1. MgGaAlSe₂Te₂ [P1, No. 1], Bi_Se center (site 1 of 2), substitution level 1/10: vdW-DF2 computed HOMO-LUMO gap 0.170 eV